DFT results

We ran HSE06 on trigonal Hf2LiCl6 in P-31m and found that its average volume per atom is 21.9 A^3/atom.

We ran r2SCAN on orthorhombic Ni3Rh5 in Cmmm and found that its volumetric mass density is 11.17 g/cm3, its mean NN distance is 2.601 angstrom, its unit-cell parameter a is 7.390 angstrom, its unit cell dimension b is 7.485 angstrom, its lattice parameter c is 3.711 angstrom and its average distance from the Rh site to its 12 nearest neighbors is 2.631 angstrom.

We ran BLYP on tetragonal PbNi6Ti in P4/mmm and found that its ΔEf is -0.15 eV/atom.

When tetragonal Al3Ni2Ru4Ti2Si in I4mm is calculated with PBEsol, the average DOS within approximately ±0.4 eV of the Fermi level is 0.378 states/eV per atom.

We ran AM05 on tetragonal GaNi2Co in P4/mmm (-3% biaxial strain in the (001) plane) and found that its average volume per atom is 10.7 A^3/atom.

We ran PBEsol+DMFT on orthorhombic WMo2TaTe8 in Imm2 and found that its maximum PM-phase persistent d-shell moment is 0.000 μ_B, its largest instantaneous d-shell magnetic moment is 1.816 μ_B and its quasiparticle mass enhancement factor m*/mb is 1.006.

We ran PBEsol on trigonal AuPt2Sr6 in P-31m (-2.4% biaxial strain in the (0001) plane) and found that its average volume per atom is 36.5 A^3/atom.

We ran HSE06+D3 on triclinic C5H10N10O2 in P-1 (at 2 GPa) (remark: doubtful) and found that its hole effective mass mh* harmonically averaged over directions is 5.392 m0.